{"formula": "Te(010) surface", "sg": "P212121", "case": "17.0 Å film", "xc": "HISS+SOC", "electron affinity (EA) [eV]": 4.28, "experiment": "Te (P3121): electron affinity = 4.44 eV (298 K)"}
{"formula": "TaFe2Pt(100) surface", "sg": "I-4m2", "case": "3.7 Å film", "xc": "MACE-MPA-0 (machine-learned potential)", "surface energy γ [J/m^2]": 2.50}